Computed values

TASK run on Sr2ScAgO6 [Fm-3m] (remark: doubtful) finished: electron effective mass m* = 0.44 m_0
r2SCAN meta-GGA run on Al₅In₂P₄As₃ [R3m, no. 160] finished: electron effective mass m* = 0.34 m_0
DFT-LDA run on K2NiF4-type Ca2GeO4 [I4/mmm], +1.5% biaxial strain in the (100) plane finished: electron effective mass m* = 0.42 m_0
DFT (PBEsol) run on AgZn2GaS4 [Ama2] finished: electron effective mass m* = 0.13 m_0
r2SCAN meta-GGA run on Ag₂BeSiTe₄ [I-42m, no. 121] finished: electron effective mass m* = 0.28 m_0
r2SCAN meta-GGA run on KRbCd2Co2Cl12 [C2] (remark: doubtful) finished: electron effective mass m* = 6.63 m_0
DFT (PBEsol) run on ordered Ag₂In₀.₅Ga₀.₅BS₄ [C2, no. 5] finished: electron effective mass m* = 0.18 m_0
HSE06 hybrid DFT run on potassium thorium sulfide K₄ThS₄ [C2/m, no. 12] finished: electron effective mass m* = 0.61 m_0
HSE12 run on CsTlIn2Cl4 [P2/m] (remark: doubtful) finished: electron effective mass m* = 0.42 m_0
PBEsol+D3(BJ) run on C₁₀H₆Cl₂N₂S₂ [P-1, no. 2] finished: electron effective mass m* = 0.81 m_0
LAK run on Li₅NCl₂ [Immm, no. 71] finished: electron effective mass m* = 0.46 m_0
HISS run on Na3P [Pm-3m] finished: electron effective mass m* = 0.27 m_0
r2SCAN meta-GGA run on Rb₂GeBr₂I₂ [I4/mmm, no. 139], -2% biaxial strain in the (001) plane finished: electron effective mass m* = 0.17 m_0
r2SCAN meta-GGA run on ZrMo2O8 [C2/m], +0.8% uniaxial strain along [001] finished: electron effective mass m* = 1.01 m_0
rev-vdW-DF2 run on HfS₂O₆ [P-3m1, no. 164] finished: electron effective mass m* = 0.85 m_0
r2SCAN meta-GGA run on scandium lutetium oxide ScLuO₃ [R-3c, no. 167], on the lattice of YLuO3 finished: electron effective mass m* = 0.68 m_0
r2SCAN+D3(BJ) run on C₂₂Cl₁₄ [C2/m, no. 12] finished: electron effective mass m* = 1.52 m_0
TM run on barium chromate(VI) [I4₁/a, no. 88] finished: electron effective mass m* = 3.70 m_0
HSE06 hybrid DFT run on ordered YAgSe₀.₇₅S₀.₂₅Te [Pm, no. 6] (remark: doubtful) finished: electron effective mass m* = 0.58 m_0
rev-vdW-DF2 run on ordered Zr₀.₅Hf₀.₅S₁.₅Se₀.₅ [Cm, no. 8] (remark: doubtful) finished: electron effective mass m* = 0.56 m_0
r2SCAN meta-GGA run on cesium chromium telluride CsCrTe₂ [R3m, no. 160], +1% biaxial strain in the (0001) plane, other dimensions held finished: electron effective mass m* = 0.35 m_0
LAK run on Al4CO4 [Cmc21] finished: electron effective mass m* = 0.40 m_0
rVV10 run on ordered Al₀.₇₅In₀.₂₅PS₃Se [P1, no. 1] finished: electron effective mass m* = 0.87 m_0
DFT-LDA run on barium tin telluride Ba₂SnTe₃ [C2/c, no. 15], at 4.5 GPa (remark: doubtful) finished: electron effective mass m* = 0.45 m_0